Calculated properties

the gas-phase dissociation ScCl3(AsH3) → ScCl3 + AsH3 was studied in ωB97M-V//ωB97X-D3(BJ) (remark: not checked against measurements), where its energy required to break the bond at T = 0 K equals 0.77 eV.
the gas-phase dissociation AlHPh → AlH + Ph was studied in r2SCAN-D4//ωB97X-D3(BJ) (remark: not checked against measurements), where its energy required to break the bond at T = 0 K equals 2.51 eV.
Within r2SCAN-D4//ωB97X-D3(BJ), the gas-phase dissociation TeCl(OiPr) → Te(OiPr) + Cl (remark: not checked against measurements) is found to have an energy required to break the bond at T = 0 K of 2.76 eV.
the gas-phase dissociation AlCl(OiPr) → AlCl + OiPr was studied in PBE0-D3(BJ)//ωB97X-D3(BJ) (remark: not checked against measurements), where its energy required to break the bond at T = 0 K equals 2.84 eV.
Within ωB97M-V//ωB97X-D3(BJ), the gas-phase dissociation Ti(OEt)3 → Ti(OEt)2 + OEt (remark: not checked against measurements; a structure keeps a stray imaginary mode) is found to have an energy required to break the bond at T = 0 K of 4.53 eV.
Within PBE0-D3(BJ)//ωB97X-D3(BJ), the gas-phase dissociation SnH2(NMe3) → SnH2 + NMe3 (remark: not checked against measurements) is found to have an energy required to break the bond at T = 0 K of 1.04 eV.
Within ωB97M-V//ωB97X-D3(BJ), the gas-phase dissociation SiHFBr → SiFBr + H (remark: not checked against measurements) is found to have an energy required to break the bond at T = 0 K of 1.73 eV.
Within ωB97M-V//ωB97X-D3(BJ), the gas-phase dissociation MgEt(NH2) → MgEt + NH2 (remark: not checked against measurements) is found to have an energy required to break the bond at T = 0 K of 3.63 eV.
Within ωB97M-V//ωB97X-D3(BJ), the gas-phase dissociation GaMe(NH2) → Ga(NH2) + CH3 (remark: not checked against measurements) is found to have an energy required to break the bond at T = 0 K of 1.06 eV.
Within CCSD(T)//ωB97X-D3(BJ), the removal of one oxygen atom from an isolated VOBr molecule to leave VBr (remark: not checked against measurements; some of this molecule's thresholds have a large triples correction) is found to have an energy required to break the bond at T = 0 K of 6.78 eV.
Within r2SCAN-D4//ωB97X-D3(BJ), the gas-phase dissociation MeCpH → MeCp + H (parent molecule: 1-methylcyclopentadiene) (remark: not checked against measurements) is found to have an energy required to break the bond at T = 0 K of 3.19 eV.
Within CCSD(T)//ωB97X-D3(BJ), the removal of one fluorine atom from an isolated TaF2 molecule to leave TaF (remark: not checked against measurements; a ground state's spin is unsure; spin-contaminated) is found to have an energy required to break the bond at T = 0 K of 6.45 eV.
the gas-phase dissociation SnMeF2 → SnF2 + CH3 was studied in B2GP-PLYP-D3(BJ)//ωB97X-D3(BJ) (remark: not checked against measurements), where its energy required to break the bond at T = 0 K equals 0.67 eV.
the gas-phase dissociation BMe(AsH3) → BMe + AsH3 was studied in r2SCAN-D4//ωB97X-D3(BJ) (remark: not checked against measurements; a ground state's spin is unsure), where its energy required to break the bond at T = 0 K equals 0.18 eV.
the removal of one oxygen atom from an isolated W(O)H molecule to leave WH was studied in CCSD(T)//ωB97X-D3(BJ) (remark: not checked against measurements; some of this molecule's thresholds have a large triples correction), where its energy required to break the bond at T = 0 K equals 7.18 eV.
the gas-phase dissociation WCpH → WH + Cp was studied in PBE0-D3(BJ)//ωB97X-D3(BJ) (remark: not checked against measurements), where its energy required to break the bond at T = 0 K equals 3.99 eV.
the gas-phase dissociation Al(NMe3) → Al + NMe3 was studied in B2GP-PLYP-D3(BJ)//ωB97X-D3(BJ) (remark: not checked against measurements), where its energy required to break the bond at T = 0 K equals 0.65 eV.
Within B2GP-PLYP-D3(BJ)//ωB97X-D3(BJ), the gas-phase fragmentation of SiH2=NH into SiHNH and atomic hydrogen (parent molecule: silanimine) (remark: not checked against measurements) is found to have an energy required to break the bond at T = 0 K of 3.36 eV.
Within B2GP-PLYP-D3(BJ)//ωB97X-D3(BJ), the gas-phase dissociation GaMe(NiPr2) → Ga(NiPr2) + CH3 (remark: not checked against measurements) is found to have an energy required to break the bond at T = 0 K of 1.01 eV.
the gas-phase dissociation LaCl3(SMe2) → LaCl3 + Me2S was studied in r2SCAN-D4//ωB97X-D3(BJ) (remark: not checked against measurements), where its energy required to break the bond at T = 0 K equals 1.07 eV.
Within PBE0-D3(BJ)//ωB97X-D3(BJ), the gas-phase dissociation GaEt2Cl → GaEtCl + C2H5 (remark: not checked against measurements) is found to have an energy required to break the bond at T = 0 K of 2.81 eV.
Within B2GP-PLYP-D3(BJ)//ωB97X-D3(BJ), the gas-phase dissociation CuCl(OH2) → CuCl + H2O (remark: not checked against measurements) is found to have an energy required to break the bond at T = 0 K of 1.23 eV.
Within PBE0-D3(BJ)//ωB97X-D3(BJ), the removal of one fluorine atom from an isolated AsF2Br molecule to leave AsFBr (remark: not checked against measurements) is found to have an energy required to break the bond at T = 0 K of 4.55 eV.
Within B2GP-PLYP-D3(BJ)//ωB97X-D3(BJ), the gas-phase dissociation AsH2(OEt) → AsH2 + OEt (remark: not checked against measurements; a structure keeps a stray imaginary mode) is found to have an energy required to break the bond at T = 0 K of 2.85 eV.
the removal of one chlorine atom from an isolated VOCl3 molecule to leave VOCl2 was studied in B2GP-PLYP-D3(BJ)//ωB97X-D3(BJ) (remark: not checked against measurements), where its energy required to break the bond at T = 0 K equals 3.82 eV.
the gas-phase dissociation W(CO)4 → W(CO)3 + CO was studied in r2SCAN-D4//ωB97X-D3(BJ) (remark: not checked against measurements), where its energy required to break the bond at T = 0 K equals 2.12 eV.
Within PBE0-D3(BJ)//ωB97X-D3(BJ), the gas-phase dissociation CoI(CO)3 → Co(CO)3 + I (remark: not checked against measurements; a ground state's spin is unsure) is found to have an energy required to break the bond at T = 0 K of 2.42 eV.
Within ωB97M-V//ωB97X-D3(BJ), the removal of one chlorine atom from an isolated CoCl2(OH) molecule to leave CoCl(OH) (remark: not checked against measurements) is found to have an energy required to break the bond at T = 0 K of 1.84 eV.
the gas-phase dissociation BMe2(OMe) → BMe2 + OCH3 was studied in PBE0-D3(BJ)//ωB97X-D3(BJ) (remark: not checked against measurements), where its energy required to break the bond at T = 0 K equals 5.59 eV.
the gas-phase dissociation InMeCl2 → InCl2 + CH3 was studied in r2SCAN-D4//ωB97X-D3(BJ) (remark: not checked against measurements), where its energy required to break the bond at T = 0 K equals 2.40 eV.
Within PBE0-D3(BJ)//ωB97X-D3(BJ), the removal of one fluorine atom from an isolated ZnFI molecule to leave ZnI (remark: not checked against measurements) is found to have an energy required to break the bond at T = 0 K of 4.92 eV.
Within ωB97M-V//ωB97X-D3(BJ), the gas-phase dissociation BCl2(OMe) → BCl2 + OCH3 (remark: not checked against measurements) is found to have an energy required to break the bond at T = 0 K of 5.86 eV.